| Formula | Space group | Case | Method | Remark | Result |
|---|---|---|---|---|---|
| CdSnPSb | P1 | Bi substituting for Sn, 1 in 10 | r2SCAN+SOC | doubtful: it includes the strain energy of another functional's geometry | substitution energy 1.2 eV |
| orthorhombic RbTl3I4 | Cmmm | - | r2SCAN-L | - | calculated widest gap near the Fermi level 2.545 eV; calculated gap between filled and empty levels 2.545 eV |
| LaRhPdGa2 | P4/nmm | - | r2SCAN | - | formation energy -0.9 eV per atom |
| Zr6CuGa2 | P31m | Sn substituting for Ga, 1 in 12 | PBEsol | - | density of states within about 0.4 eV of the Fermi level 1.113 states/eV per atom |
| rhombohedral Pt3PdS8 | R-3m | freestanding sheet, 2-layer slab | rev-vdW-DF2 | - | cleavage energy 0.3 J/m² |
| tetragonal ZrPt6Ag | P4/mmm | - | PBEsol | - | volume 16 Å³ per atom |
| hexagonal ordered In1.5Al0.5O3 | P-6m2 | Se dopant on an O site (next to 4 In), substitution level 1/18 | r2SCAN | - | substitution energy 2.8 eV |
| (110) cubic MgZrPtPd surface | F-43m | t_film = 9.2 Å | HSE06 | - | work function 4.0 eV |
| tetragonal TiIn3 | I4/mmm | neutral missing Ti atom, calculated in a cell of 36 atoms | HSE06 | - | density of states within about 0.4 eV of the Fermi level 0.404 states/eV per atom |
| TiRhCu4 | F-43m | neutral Ti-on-Rh antisite, 24-atom cell | r2SCAN | - | mean outward shift of the defect site's first shell of neighbours 0.017 Å; largest shift of a host atom 0.139 Å |
| Ca2AgGa6Sn | P-4m2 | - | TASK | - | density of states within about 0.4 eV of the Fermi level 0.188 states/eV per atom |
| rhombohedral Si7CGe6 | R3 | Al dopant on a Si site (site 2 of 3), substitution level 1/14 | LDA | doubtful: it includes the strain energy of another functional's geometry | substitution energy 0.2 eV |
| trigonal In3As2Sb | P-3m1 | - | MS-PBEl | - | density of states within about 0.4 eV of the Fermi level 0.475 states/eV per atom |
| trigonal ordered CdTe0.375Se0.5S0.125 | P3m1 | - | Stillinger-Weber (force field) | - | volume 30 Å³ per atom |
| cubic Ni3RhAl8 | Pm-3m | - | MACE-MPA-0 (machine-learned potential) | - | bulk modulus 103 GPa |
| rhombohedral Ca2YAl9 | R-3m | neutral missing Al atom (site 1 of 3), calculated in a cell of 48 atoms | MS0 | - | density of states within about 0.4 eV of the Fermi level 0.393 states/eV per atom |